1. monoclinic zinc pyroarsenate (Zn2As2O7) (#12): r²SCAN shifted to the HSE06 gap refractive index at 589 nm for light polarized at 33° to a 1.82, principal index of refraction at λ = 589 nm with vibration direction 48° from c 1.83, refractive index nb at 589 nm 1.84
2. cubic In4SnSe4 (#205): r²SCAN+rVV10 electron occupation of the 5s subshell per indium atom 1.1, band center ε_5s − E_VBM of occupied In states -5.05 eV, electron occupation of the 5p subshell per indium atom 1.6, electron occupation of the 5s subshell per tin atom 1.3, band center ε_5s − E_VBM of occupied Sn states -6.81 eV, electron occupation of the 5p subshell per tin atom 2.8
3. triclinic Ba2Ni2Zn7 (#2): r2SCAN density of electronic states at εF 0.44 per eV per atom
4. tetragonal platinum monosulfide (PtS) (#84): GW (G0W0 from r²SCAN) calculated smallest valence-to-conduction band separation at the same k-point 1.00 eV, quasiparticle renormalization factor Z at the VBM 0.75, spectral weight of the quasiparticle peak at the CBM 0.76, calculated SOC-corrected band gap 0.85 eV, calculated SOC-corrected minimum direct gap 0.85 eV; vs experiment: PtS (P42/mmc): band gap 0.64 eV (thermal gap); PtS (tetragonal, B17, P42/mmc): optical gap 0.8 eV (polycrystal)
5. monoclinic RhIr2Zn (#12): r2SCAN calculated band gap 0.00 eV
6. YNi4P2 (R-3m): r2SCAN Ni–P nearest-neighbor distance 2.23 Å, Y–P nearest-neighbor distance 2.92 Å
7. rhombohedral Bi6SnSe10 (#166): r²SCAN+rVV10 mean Bi Bader volume 24.3 Å3, mean Sn Bader volume 23.0 Å3, mean Se Bader volume 32.0 Å3
8. monoclinic KAgCrCl6 (#5): r²SCAN+U+rVV10 hole effective mass along b 8.1 m₀, hole effective mass at 15° from the a axis 25 m₀
9. monoclinic Sn2GeS4 (#14): r²SCAN+rVV10 calculated SOC-corrected minimum direct gap 1.82 eV
10. triclinic AuTeBr8 (#2): r²SCAN+rVV10 electron effective mass 1.60 m₀
11. monoclinic Rb2PbCd2Te4 (#12): r²SCAN shifted to the HSE06 gap + SOC calculated optical absorption onset relative to Eg 0.25 eV, direct-transition absorption onset at α = 10 × 10⁴ cm⁻¹ 2.41 eV, absorption coefficient at 589 nm from direct transitions 3.0 per μm, ideal solar cell efficiency for a 0.5 μm thick absorber with direct absorption only 21.6 %
12. monoclinic C15H18ClNO4S (#4): HSE06 calculated smallest valence-to-conduction band separation at the same k-point 4.96 eV, calculated SOC-corrected band gap 4.96 eV
13. tetragonal CoPd2Al3 (#123): r2SCAN mean Co Bader volume 18.6 Å3, mean Pd Bader volume 21.3 Å3, mean Al Bader volume 6.3 Å3
14. monoclinic Zr5TaRh6 (#12): r2SCAN total DOS at the Fermi energy calculated with SOC 0.45 per eV per atom, spin-orbit-corrected cohesive energy E_coh 6.41 eV/atom
15. rhombohedral zinc zirconate (ZnZrO3) (#167): HSE06 calculated band gap 5.36 eV
16. tetragonal europium dibromide (EuBr2) (#85): r²SCAN+rVV10 ΔHf -2.33 eV/atom; vs experiment: formation enthalpy -719.6 kJ/mol (tetragonal, 298.15 K)
17. C12H36Br2P4Tc (I-42m): r²SCAN+rVV10 ΔHf -0.25 eV/atom
18. orthorhombic HfTaW (#74): r2SCAN plasma frequency ωp 4.43 eV, square root of the mean-square Fermi velocity 3.44 ×10⁵ m/s, figure of merit ρ0λ 9.87 ×10⁻¹⁶ Ω m², smallest principal plasma frequency 4.05 eV, maximum plasma frequency 4.91 eV, ρ0λ along the best axis 8.47 ×10⁻¹⁶ Ω m²
19. tetragonal Zr2Co2Au (#127): r2SCAN mean Zr Bader volume 13.6 Å3, mean Co Bader volume 15.7 Å3, mean Au Bader volume 23.6 Å3
20. tetragonal Mg2RhHg2 (#139): r2SCAN EFG tensor eigenvalue Vzz for Mg 0.71 ×10²¹ V/m², Mg-site field-gradient asymmetry parameter 0.00, magnitude of the Mg quadrupole coupling constant 3.41 MHz, highest Mg NQR frequency 1.02 MHz, EFG tensor eigenvalue Vzz for Rh 7.32 ×10²¹ V/m², Rh-site field-gradient asymmetry parameter 0.00
21. triclinic V3O4F2 (#2): r²SCAN+U compression modulus 182 GPa
22. orthorhombic CsInO (#64): r²SCAN+rVV10 ε2^inter(3 eV) 0.99, ε2^inter(5 eV) 4.5
23. tetragonal GdAgOSe (#100), 155Gd Mössbauer spectrum: r2SCAN mean IS (vs. SmPd3 source) 0.53 mm/s
24. RbCdGaF6 (Imma): r2SCAN mh* (∥ a) 1.4 m₀, hole effective mass along b 38 m₀, mh* along c 38 m₀